Simulation summary

With PBE0, we obtain for ScIn2GaO6 (space group R3) ((0001) biaxial strain, ε = +2.4%) a theoretical band gap E_g of 4.2 eV.